First-principles data

According to r²SCAN, the (1 0 0) monoclinic Ca2Cu2Sn surface in C2/c, No. 15 (14.1 Å film) has an electronic density of states near the Fermi level (within about 0.2 eV) of 0.411 states/eV per atom.